compound  system  theory  remark  result
gas-phase reaction Ag(iPr-amd) → Ag + iPr-amd  iPr-amd: N,N'-diisopropylacetamidinato  a collision-limit estimate on ωB97M-V//PBE0-D3(BJ)  not checked against measurements  log10(k∞,max/s⁻¹) at 200 °C -6.2; log10(k∞,max/s⁻¹) at 300 °C -2.2; log10(k∞,max/s⁻¹) at 400 °C 0.7
gaseous Mo(CO)4(CNMe)⁺  doublet, cation of: tetracarbonyl(methyl isocyanide)molybdenum  ωB97X-D3(BJ)  -  Hirshfeld charge on Mo 0.44 e; min. signed Hirshfeld charge on one CO ligand 0.04 e; most positive Hirshfeld charge on a single CO ligand 0.10 e; Hirshfeld charge on the methyl isocyanide ligand 0.30 e; Hirshfeld atomic spin population of molybdenum 0.73; min. Hirshfeld spin pop., single carbonyl ligand 0.00
Ga + Tl system (two neutral atoms in free space)  collision: head-on, energy: CM frame, electronic state: lowest found  scalar-relativistic MP2  not checked against measurements  r_min at 300 eV 0.925 Å
amorphous 3:1:1 indium-gallium-zinc oxide  Ga atom (bonded to 5 O at 1.85 to 1.99 Å), defect-free, melt-quenched sample 2  HSE06 on r2SCAN geometries  such values missed their lab check; a learned potential made the glass; the sign means little, as η is near 1  ⁷¹Ga quadrupole coupling constant (C_Q) 15.0 MHz